According to DFT-r2SCAN, Mg5Bi (Pmmn) (remark: metallic, and in good metals electrons carry most of the heat) has a K/G of 2.56, a compressional wave velocity of 4.03 km/s, a shear sound velocity of 2.04 km/s, an average sound speed v_avg of 2.29 km/s, a characteristic Debye temperature Θ of 237 K and an amorphous limit of the lattice thermal conductivity of 0.55 W/m-K. At the r²SCAN+rVV10 level, La2PdTe (Cmcm) shows a volume-normalized absorption cross section of a small nanosphere in water (400–700 nm) of 18 μm²/μm³ and a volume-normalized absorption cross section of a small nanosphere in water (700–1350 nm) of 12 μm²/μm³.